- CdBeGe2P4 (space group I-4, no. 82): r²SCAN density ρ 4.08 g/cm3, decomposition energy (negative if stable) 44 meV atom⁻¹, atomization energy per atom 3.48 eV per atom